Simulation summary

Formula	System	Functional	Remark	Result
Zr at the Σ5 (210)[001] symmetric tilt grain boundary in fcc Cu	substituting on the most compressed Cu site, one solute atom per 0.86 nm²	r2SCAN	this method missed its lab check	solute segregation energy, referenced to a substitutional site in bulk Cu (negative values favour segregation) 0.00 eV
Cl at the Cu(111)/Ta-terminated rock-salt TaN(111) coincidence interface	1 solute per 0.72 nm², 13:9 surface unit cell match, twist angle 13.9°, TaN strain -2.3% and -2.3%	PBEsol	not checked against measurements; an idealized interface, with no sites tried inside the TaN; the partner has distorted	segregation energy at the most stable site, relative to a substitutional site in bulk Cu (negative = favorable segregation) -0.56 eV
Pd segregant at the Ti-terminated Cu(111)/TiN(111) coincidence interface	1 solute per 0.66 nm², 4:3 surface unit cell match, twist angle 30°, TiN strain -2.4% and -2.4%	PBEsol	not checked against measurements; an idealized interface, with no sites tried inside the TiN	segregation energy at the most stable site, relative to a substitutional site in bulk Cu (negative = favorable segregation) -0.27 eV
Al atom at the Cu/Ta2N coincidence interface with Cu(111) parallel to Ta-terminated trigonal Ta2N(0001)	solute replacing Cu, d = 3.2 Å from the interface plane, solute density 1/0.72 nm⁻², coincidence cell 13:9, twist 13.9°, ε(Ta2N) = -1.2%, -1.2%	r2SCAN	not checked against measurements; an idealized interface, with no sites tried inside the Ta2N	solute segregation energy, referenced to a substitutional site in bulk Cu (negative values favour segregation) 0.02 eV
S at the coincidence interface of Cu(111) with β-Si3N4(0001)	most stable interstitial site, one solute atom per 0.50 nm², matched at 9:1 surface cells, rotated by 0°, Si3N4 strained by -0.3% and -0.3%	r2SCAN	not checked against measurements; an idealized interface, with no sites tried inside the Si3N4	solute segregation energy, referenced to a substitutional site in bulk Cu (negative values favour segregation) -0.69 eV